Task: estimate the EV93 result for the GdAl2Si2 (11-20) surface in P-3m1 (4.2 Å film).
Answer: total magnetic moment per atom 1.40 Bohr magnetons per atom

Q: What does DFT (r2SCAN) give for the La2NiAu2 (010) surface in C2/m (4.0 Å film)?
A: The calculated band gap Eg is 0.00 eV.

Q: What does hybrid DFT (HSE06) give for a slab cut parallel to the (11-20) plane of CuIrS2 (about 14 Å thick (on the ordered crystal's own axes))?
A: The EA is 4.61 eV.

Q: What does BEEF-vdW give for Cr3Ge in Pm-3n?
A: The density of electronic states g(E) within roughly 0.4 eV on either side of the Fermi level is 0.802 states/eV per atom.

Q: What does HSE03 give for Sc3As2S in Immm?
A: The density of electronic states g(E) within roughly 0.2 eV on either side of the Fermi level is 0.251 states/eV per atom.

Q: What does DFT (PBEsol) give for La4CoTe2 in I4/mmm?
A: The bulk modulus K is 59 GPa.

Task: estimate the PBEsol+DMFT result for Pt5Ni in P-62m.
Answer: largest lasting magnetic moment of any d shell in the paramagnetic regime 0.475 Bohr magnetons, maximum short-time (τ = 0) d-shell moment 1.062 Bohr magnetons and quasiparticle mass enhancement factor m*/mb 1.282

Q: What does r2SCAN+rVV10 give for a neutral Ir vacancy (next to 4 Co and 8 Ir) in Ir3Co in Pmmm (32-atom cell)?
A: The density of electronic states g(E) within roughly 0.4 eV on either side of the Fermi level is 1.016 states/eV per atom, the DOS spin polarization near EF is -11.75 %, the total magnetic moment per cell is 16.27 Bohr magnetons and the maximum spin magnetic moment on a single atom is 2.006 Bohr magnetons.

Task: estimate the DFT (r2SCAN) result for In substituting for Zn (In_Zn) (5-fold site) in Sr2PdZn3Ga4 in C222 (1 in 9).
Answer: density of electronic states g(E) within roughly 0.4 eV on either side of the Fermi level 0.393 states/eV per atom

Task: estimate the DFT (LDA) result for Hf3Zr3P2As2 in Cm (remark: doubtful: it includes the strain energy of another functional's geometry).
Answer: formation energy per atom -0.96 eV/atom

Task: estimate the r2SCAN+rVV10 result for a sheet of SnZnSSe in P3m1 (3 layers).
Answer: cleavage energy 0.34 J m-2

Q: What does hybrid DFT (HSE06) give for Zr2PtGe2 in P4/mbm?
A: The density of electronic states g(E) within roughly 0.2 eV on either side of the Fermi level is 0.396 states/eV per atom.

Task: estimate the PET-OMat-S (machine-learned potential) result for Ta substituting for Nb (Ta_Nb) in Zr3NbTe8 in R-3m (1 in 4) (remark: doubtful: it includes the strain energy of another functional's geometry).
Answer: substitution energy 0.19 eV

Q: What does DFT (r2SCAN) give for Zr2ZnSi in Amm2?
A: The a-axis length is 3.775 angstrom, the b is 3.847 angstrom, the cell parameter along the c axis is 10.13 angstrom, the density is 6.227 g/cm3, the average nearest-neighbour interatomic distance is 2.613 angstrom and the shortest nearest-neighbor distance is 2.441 angstrom.

Q: What does DFT (r2SCAN) give for ZrIrCuAl in F-43m?
A: The a-axis length is 6.287 angstrom, the density is 9.994 g/cm3, the average nearest-neighbour interatomic distance is 2.723 angstrom and the avg. distance from Al to its 8 NNs is 2.723 angstrom.

Task: estimate the DFT (LDA) result for ScPtAg in P4/nmm (remark: doubtful: it includes the strain energy of another functional's geometry).
Answer: formation energy per atom -0.71 eV/atom

Task: estimate the DFT (r2SCAN) result for a neutral Sn monovacancy (V_Sn) in La2PbSnO6 in R3 (40-atom cell).
Answer: average outward displacement of the defect's nearest neighbors 0.344 angstrom and maximum host-atom displacement Δr_max 0.685 angstrom

Q: What does r2SCAN+SOC give for Hf substituting for Ta (Hf_Ta) in TaIrSi in Pnma (1 in 8) (remark: doubtful: it includes the strain energy of another functional's geometry)?
A: The substitution energy is -0.87 eV.

Q: What does PET-OMat-S+D3(BJ) (machine-learned potential) give for Y substituting for Sr (Y_Sr) in SrGd2O4 in Fd-3m (1 in 4)?
A: The substitution energy is -0.56 eV.

Task: estimate the DFT (r2SCAN) result for the In3Al2N2P3 (100) surface in Imm2 (5.6 Å film).
Answer: EA 4.47 eV

Q: What does r2SCAN+SOC give for a neutral Sn interstitial in CaIn2SnTe4 in P2/m (32-atom cell)?
A: The density of electronic states g(E) within roughly 0.4 eV on either side of the Fermi level is 0.347 states/eV per atom.

Q: What does HSE12s give for Pt3Ge in I4/mcm?
A: The calculated band gap Eg is 0.00 eV.

Task: estimate the DFT (r2SCAN) result for MgS in P42/mnm.
Answer: elastic stiffness constant C44 18.16 GPa and ν_VRH 0.377

Task: estimate the DFT (r2SCAN) result for Ba2Ru2AsPF2 in Imma.
Answer: energy of mixing ΔE_mix (reference states: BaRuPF and BaRuAsF, both in space group P4/nmm) -1.352 meV per atom